Computed values

With LAK on r²SCAN geometries, we obtain for an O atom (bonded to 2 In and 1 Ga at 1.86 to 2.21 Å) in amorphous InGaZnO4 (defect-free, quenched sample 5) (remark: such values missed their lab check; a learned potential made the glass) a ¹⁷O quadrupole coupling C_Q (eQV_zz/h) of 4.13 MHz.